Calculated properties

Si–N scission by HF(aq) at SiF2-NH in cyclo-SiF2NH(SiH2NH) (Si3N4 cluster model), 3 further explicit waters, etchant at 1 mol/L, associative path
functional: LC-ωPBE-D3(BJ)/SMD//B3LYP-D4
remark: this method missed its lab check
Gibbs energy of the reactant complex relative to the separated reactants (25 °C): 30.1 kJ/mol
Gibbs energy of the first transition state relative to the separated reactants (Si-F forms and H transfer, 25 °C): 34.6 kJ/mol
Gibbs energy of the first intermediate relative to the separated reactants (adduct, 25 °C): 18.6 kJ/mol
Gibbs energy of the second intermediate relative to the separated reactants (adduct, 25 °C): -73.8 kJ/mol
Gibbs energy of the product complex relative to the separated reactants (25 °C): -134.5 kJ/mol

the aqueous cleavage of the In-As bond of In(OH)2(H2O)-AsH2 (a cluster model of InAs) by OH⁻, no further explicit waters, etchant at 1 mol/L, hydrolysis
functional: ωB97M-V/SMD//B3LYP-D4
remark: this method missed its lab check; includes the metal's uptake of water; the metal may hold too few waters; with so few waters the separated reactants lie too high, so the etchant seems too reactive
Gibbs energy of the reactant complex relative to the separated reactants (25 °C): -73.6 kJ/mol
Gibbs energy of the first transition state relative to the separated reactants (In-O forms and In-As breaks, 25 °C): 31.1 kJ/mol
Gibbs energy of the intermediate relative to the separated reactants (with the bond broken and no new group other than water on the metal, 25 °C): 29.0 kJ/mol
Gibbs energy of the second transition state relative to the separated reactants (H transfer, 25 °C): 31.0 kJ/mol
Gibbs energy of the product complex relative to the separated reactants (25 °C): -31.3 kJ/mol

Si–C bond cleavage in the SiC or SiCO cluster model SiF3-CH2CH2SiH3 by OH⁻ in aqueous solution, 3 further explicit waters, etchant at 1 mol/L, associative path
functional: r²SCAN-D4/SMD//B3LYP-D4
remark: this method missed its lab check
Gibbs energy of the reactant complex relative to the separated reactants (25 °C): 30.5 kJ/mol
Gibbs energy of the intermediate relative to the separated reactants (adduct, 25 °C): -45.8 kJ/mol
Gibbs energy of the second transition state relative to the separated reactants (Si-O forms, Si-C breaks and H transfer, 25 °C): 79.3 kJ/mol
Gibbs energy of the product complex relative to the separated reactants (25 °C): -152.3 kJ/mol

rupture of the silicon–oxygen bond of the low-k organosilicate model compound Si(CH3)(OH)2-OSiH3 by the HF2⁻ anion in an aqueous medium, no further explicit waters, etchant at 1 mol/L, associative path
functional: DLPNO-CCSD(T)/CBS//B3LYP-D4 plus ωB97M-V/SMD solvation
remark: this method missed its lab check; with so few waters the separated reactants lie too high, so the etchant seems too reactive
Gibbs energy of the reactant complex relative to the separated reactants (25 °C): -4.8 kJ/mol
Gibbs energy of the first transition state relative to the separated reactants (Si-F forms, 25 °C): 38.1 kJ/mol
Gibbs energy of the intermediate relative to the separated reactants (adduct, 25 °C): 27.8 kJ/mol
Gibbs energy of the second transition state relative to the separated reactants (Si-O breaks, 25 °C): 36.9 kJ/mol
Gibbs energy of the product complex relative to the separated reactants (25 °C): -1.5 kJ/mol

reaction of H3O⁺(aq) with the ScN model cluster ScF2(H2O)-NHSc(OH)2(H2O) that hydrolyzes the Sc–N bond, 3 further explicit waters, etchant at 1 mol/L, hydrolysis
functional: ωB97M-V/SMD//B3LYP-D4
remark: this method missed its lab check; includes the metal's uptake of water; the metal may hold too few waters; forms with a further bridge, which can be much lower, were left out
Gibbs energy of the reactant complex relative to the separated reactants (25 °C): -136.8 kJ/mol
Gibbs energy of the transition state relative to the separated reactants (Sc-N breaks and H transfer, 25 °C): -76.4 kJ/mol
Gibbs energy of the product complex relative to the separated reactants (25 °C): -177.9 kJ/mol

aqueous-phase hydrolysis of the Si-O linkage by H3O⁺ in the Si(CH3)(OH)2-OH cluster representing a low-κ organosilicate dielectric, 3 further explicit waters, etchant at 1 mol/L, associative path
functional: ωB97M-V/C-PCM//B3LYP-D4
remark: this method missed its lab check; probably too high, as the hydronium must stay beside the bond
Gibbs energy of the reactant complex relative to the separated reactants (25 °C): 18.7 kJ/mol
Gibbs energy of the intermediate relative to the separated reactants (adduct, 25 °C): 74.5 kJ/mol
Gibbs energy of the product complex relative to the separated reactants (25 °C): 24.6 kJ/mol

the aqueous oxidation of the Si-Si bond of SiH2F-SiH3 (a cluster model of silicon) by H2O2 with NH3, 3 further explicit waters, etchant at 1 mol/L, its parts already together, multistep oxidation
functional: DLPNO-CCSD(T)/CBS//B3LYP-D4 plus ωB97M-V/SMD solvation
remark: this method missed its lab check
Gibbs energy of the reactant complex relative to the separated reactants (25 °C): 27.0 kJ/mol
Gibbs energy of the first transition state relative to the separated reactants (Si-O forms and 2 H transfers, 25 °C): 44.2 kJ/mol
Gibbs energy of the intermediate relative to the separated reactants (adduct, 25 °C): 6.9 kJ/mol
Gibbs energy of the second transition state relative to the separated reactants (Si-O forms, Si-Si breaks, O-O breaks and H transfer, 25 °C): 27.6 kJ/mol
Gibbs energy of the product complex relative to the separated reactants (25 °C): -529.4 kJ/mol

NH3-promoted aqueous-phase hydrolysis of the Ge-Si linkage in the GeH3-SiH3 cluster representing SiGe, 3 further explicit waters, etchant at 1 mol/L, direct path with no adduct
functional: ωB97M-V/C-PCM//B3LYP-D4
remark: this method missed its lab check
Gibbs energy of the reactant complex relative to the separated reactants (25 °C): 39.8 kJ/mol
Gibbs energy of the intermediate relative to the separated reactants (with the bond broken and a new group on the center, 25 °C): 143.2 kJ/mol
Gibbs energy of the second transition state relative to the separated reactants (H transfer, 25 °C): 150.8 kJ/mol
Gibbs energy of the product complex relative to the separated reactants (25 °C): 32.2 kJ/mol

wet-etch step in which aqueous OH⁻ cleaves Si(OH)3-F at the Si-F bond, 2 further explicit waters, etchant at 1 mol/L, associative path
functional: ωB97M-V/C-PCM//B3LYP-D4
remark: this method missed its lab check
Gibbs energy of the reactant complex relative to the separated reactants (25 °C): -41.7 kJ/mol
Gibbs energy of the first transition state relative to the separated reactants (Si-O forms and H transfer, 25 °C): 2.2 kJ/mol
Gibbs energy of the intermediate relative to the separated reactants (adduct, 25 °C): -42.0 kJ/mol
Gibbs energy of the second transition state relative to the separated reactants (Si-F breaks, 25 °C): -32.0 kJ/mol
Gibbs energy of the product complex relative to the separated reactants (25 °C): -60.3 kJ/mol

the aqueous cleavage of the Sn-O bond of Sn(CH3)(OH)2-OSn(OH)2CH3 (a cluster model of a tin-oxo resist) by HCl, 3 further explicit waters, etchant at 1 mol/L, its parts already together, a path on which the metal first binds the new group
functional: LC-ωPBE-D3(BJ)/SMD//B3LYP-D4
remark: this method missed its lab check; includes the metal's uptake of water; the metal may hold too few waters; forms with a further bridge, which can be much lower, were left out
Gibbs energy of the reactant complex relative to the separated reactants (25 °C): -45.3 kJ/mol
Gibbs energy of the first transition state relative to the separated reactants (Sn-Cl forms, 25 °C): -28.9 kJ/mol

the aqueous cleavage of the Si-O bond of Si(CH3)(OH)2-OSi(OH)3 (a cluster model of a low-k organosilicate) by two HF, 3 further explicit waters, etchant at 1 mol/L, its parts already together, associative path
functional: r²SCAN-D4/SMD//B3LYP-D4
remark: this method missed its lab check
Gibbs energy of the reactant complex relative to the separated reactants (25 °C): 7.1 kJ/mol
Gibbs energy of the first transition state relative to the separated reactants (Si-F forms, 25 °C): 62.9 kJ/mol
Gibbs energy of the intermediate relative to the separated reactants (adduct, 25 °C): 48.6 kJ/mol
Gibbs energy of the product complex relative to the separated reactants (25 °C): 0.8 kJ/mol

water-phase oxidation of Ge-H in the germanium model cluster GeH2(GeH3)-H by H2O2 with HCl, 3 further explicit waters, etchant at 1 mol/L, its parts already together, one-step oxidation
functional: r²SCAN-D4/SMD//B3LYP-D4
remark: this method missed its lab check
Gibbs energy of the reactant complex relative to the separated reactants (25 °C): 23.5 kJ/mol
Gibbs energy of the transition state relative to the separated reactants (Ge-O forms, H-O forms, Ge-H breaks and O-O breaks, 25 °C): 75.7 kJ/mol
Gibbs energy of the product complex relative to the separated reactants (25 °C): -353.4 kJ/mol